At the hybrid DFT (HSE06) level, V6Cr5Ga (space group Immm) shows a N(E) within ~0.4 eV of E_F of 0.640 states/eV per atom.

According to DFT-PBEsol, Ti3ZrIn2C2 (space group P-3m1) has a N(E) within ~0.4 eV of E_F of 0.379 states/eV per atom.

At the DFT-PBEsol level, Nb4GaC3 (space group P63/mmc) (+0.8% biaxial strain in the (0001) plane) shows a N(E) within ~0.4 eV of E_F of 0.306 states/eV per atom, a strain energy per atom of 2.119 meV atom⁻¹ and a ⟨σ_∥⟩ (tension positive) of 3.645 GPa.

According to BEEF-vdW, Fe7Co3PdNi3 (space group P4mm) (under +5.4% shear between [001] and [100]) has a N(E) within ~0.4 eV of E_F of 0.901 states/eV per atom, a spin polarisation of the electronic states near the Fermi level of -59.70 % and a maximum site-projected spin moment of 2.764 Bohr magnetons.

According to DFT-PBEsol, MgMnRu4Ga2 (space group Immm) has a N(E) within ~0.4 eV of E_F of 0.847 states/eV per atom, a spin polarisation of the electronic states near the Fermi level of 12.58 %, a maximum site-projected spin moment of 2.513 Bohr magnetons and an E_rel (reference: P4/mmm ordering, 100% unlike pairs) of 0.613 meV atom⁻¹.

At the SCAN level, HfSnSe2Te2 (space group Pm) (biaxially strained by -3% in the (001) plane) shows a N(E) within ~0.4 eV of E_F of 0.251 states/eV per atom.

At the DFT (LDA) level, Ti3VO8 (space group C222) (biaxially strained by -2.25% in the (100) plane) (remark: doubtful: the cells may differ in a second way, such as a distortion that only some of them made, so their differences needn't come from the stated change) shows a N(E) within ~0.4 eV of E_F of 0.339 states/eV per atom, a spin polarisation of the electronic states near the Fermi level of 72.74 % and a maximum site-projected spin moment of 0.781 Bohr magnetons.

According to DFT (r2SCAN), Pt2Al (space group Pmma) ((001) in-plane biaxial strain of +3%, no out-of-plane cell relaxation) has a N(E) within ~0.4 eV of E_F of 0.265 states/eV per atom, a strain energy per atom of 37.91 meV atom⁻¹ and a ⟨σ_∥⟩ (tension positive) of 12.60 GPa.

At the GFN1-xTB (tight binding) level, TaW3Se8 (space group P-6m2) (+2% uniaxial strain along [11-20]) shows a N(E) within ~0.4 eV of E_F of 0.318 states/eV per atom, a strain energy per atom of 3.490 meV atom⁻¹ and a tension-positive uniaxial stress of 2.957 GPa.

According to BEEF-vdW, CoRuNi2 (space group Pmm2) (ordered Pmm2 structure) has a N(E) within ~0.4 eV of E_F of 1.391 states/eV per atom, a spin polarisation of the electronic states near the Fermi level of -25.17 % and a maximum site-projected spin moment of 1.555 Bohr magnetons.

At the SOGGA level, spinel ZnTi2O4 (biaxially strained by -1% in the (111) plane) shows a N(E) within ~0.4 eV of E_F of 0.550 states/eV per atom.

According to vdW-DF2, 4Hb-TaSe2 (space group P63/mmc) (-2.4% uniaxial strain along [11-20], other dimensions held) has a N(E) within ~0.4 eV of E_F of 0.567 states/eV per atom.